First-principles data

When a Ge dangling bond (backed by two Ge and one O) near the interface of Al2O3 on Ge(001) (0.9 Å into the Ge from interface 1, the upper (001) face of Ge against Al2O3, total charge 0, reaction: Ge-H → bare Ge + H in a nearby bond) is calculated with r²SCAN (remark: one path at one site in one model; the bonds that change differ from those named; only H's modes are counted; not checked against measurements), the ΔZPE of the forward barrier for H is -0.064 eV, the zero-point correction to the forward migration or reaction barrier for ²H is -0.045 eV, the ΔZPE‡_rev (H) is -0.051 eV, the ZPE correction to the reverse activation energy (D) is -0.036 eV, the zero-point vibrational energy (ZPVE) correction to the energy of reaction, with H is -0.013 eV and the ZPE(final state) − ZPE(initial state), D isotope is -0.009 eV.
When a Si dangling bond with three O back-bonds near the nitrided SiO2/Si0.75Ge0.25(110) interface, with the Si0.75Ge0.25 strained to Si (6.1 Å into the amorphous SiO2 from interface 1, total charge +1, reaction: Si-H + H on an anion → bare Si + H2) is calculated with r²SCAN (remark: one path at one site in one model; only H's modes are counted; the same calculation in HSE06 missed its lab check), the ΔZPE of the forward barrier for H is -0.122 eV, the zero-point correction to the forward migration or reaction barrier for ²H is -0.086 eV, the ΔZPE‡_rev (H) is 0.010 eV, the ZPE correction to the reverse activation energy (D) is 0.007 eV, the zero-point vibrational energy (ZPVE) correction to the energy of reaction, with H is -0.132 eV and the ZPE(final state) − ZPE(initial state), D isotope is -0.093 eV.
We ran r²SCAN on a C DB with three Si nearest neighbours near the interface of SiO2/4H-SiC, polar faces (0.8 Å into the 4H-SiC from interface 2, the C face, (000-1), of 4H-SiC against SiO2, total charge 0, reaction: C-H + NH3 → C-NH2 + H2) (remark: one path at one site in one model; only H's modes are counted, with one too many at the saddle; not checked against measurements) and found that its ΔZPE of the forward barrier for H is -0.102 eV, its zero-point correction to the forward migration or reaction barrier for ²H is -0.072 eV, its ΔZPE‡_rev (H) is 0.171 eV, its ZPE correction to the reverse activation energy (D) is 0.121 eV, its zero-point vibrational energy (ZPVE) correction to the energy of reaction, with H is -0.272 eV and its ZPE(final state) − ZPE(initial state), D isotope is -0.192 eV.
We ran r²SCAN on Si dangling bond with mixed Ge/O/Si backbonding near the interface of a HfO2/SiO2 stack on Si0.5Ge0.5(001) pseudomorphic to Si (0.7 Å into the Si0.5Ge0.5 from interface 1, the upper (001) face of Si0.5Ge0.5 against SiO2, total charge +1, reaction: Si-H → bare Si + H in a nearby bond) (remark: one path at one site in one model; only H's modes are counted; the same calculation in HSE06 missed its lab check) and found that its ΔZPE of the forward barrier for H is -0.077 eV, its zero-point correction to the forward migration or reaction barrier for ²H is -0.055 eV, its ΔZPE‡_rev (H) is -0.057 eV, its ZPE correction to the reverse activation energy (D) is -0.041 eV, its zero-point vibrational energy (ZPVE) correction to the energy of reaction, with H is -0.020 eV and its ZPE(final state) − ZPE(initial state), D isotope is -0.014 eV.
We ran r²SCAN on a regular Ga-O bond near the interface of HfO2 on GaN(0001) (0.0 Å into the GaN from interface 1, the Ga face, (0001), of GaN against HfO2, total charge 0, reaction: among the atoms of Ga-O + H2, a step that breaks O-Hf, O-Hf, Hf-O, Hf-O, Hf-H, Hf-O, O-Hf and H-H and forms O-H, O-Hf, Hf-O, O-Hf, Hf-O, Hf-O, Hf-H and Hf-O) (remark: one path at one site in one model; a more direct path may be much lower; may include a change elsewhere in the stack; the top is that of the reactants' approach, before the bond breaks; only H's modes are counted; not checked against measurements) and found that its ΔZPE of the forward barrier for H is -0.045 eV, its zero-point correction to the forward migration or reaction barrier for ²H is -0.032 eV, its ΔZPE‡_rev (H) is -0.111 eV, its ZPE correction to the reverse activation energy (D) is -0.078 eV, its zero-point vibrational energy (ZPVE) correction to the energy of reaction, with H is 0.066 eV and its ZPE(final state) − ZPE(initial state), D isotope is 0.047 eV.
When an O vacancy near the interface of a-HfO2 on ML MoS2 (3.1 Å into the amorphous HfO2 from interface 1, total charge 0, reaction: the O vacancy + H2 → 2 H on its cations) is calculated with r2SCAN+rVV10 (remark: one path at one site in one model; the start was held apart, and is no minimum; the H2 is bound to the site; a doubtful saddle; no saddle lies above both ends; only H's modes are counted; not checked against measurements), the ΔZPE of the forward barrier for H is 0.000 eV, the zero-point correction to the forward migration or reaction barrier for ²H is 0.000 eV, the ΔZPE‡_rev (H) is -0.024 eV, the ZPE correction to the reverse activation energy (D) is -0.017 eV, the zero-point vibrational energy (ZPVE) correction to the energy of reaction, with H is 0.024 eV and the ZPE(final state) − ZPE(initial state), D isotope is 0.017 eV.